Compound	Case	Functional	Remark	Minimum bond distance r_min(Zn–O) [angstrom]	Distance from Zn to its farthest bonded O neighbor [angstrom]
hydroxylated wurtzite ZnO(0001), with 5.6 bridging OH per nm²	surface Zn atom (bonded to 4 O; 1.2 Å below the adsorbate-free surface's top heavy atom; one of 3 alike) beside reacted B2H6 (rearranged), coverage 0.92 per nm²	r²SCAN+rVV10	the slab has an unscreened polarization field; other products may be lower	1.98	2.21